Q: What does r2SCAN meta-GGA give for Fr2Na3I5 (space group C2/m)?
A: The incompressibility is 12 GPa.

Task: estimate the SOGGA result for HfV2O (space group Cmmm).
Answer: theoretical bandgap energy 0.00 eV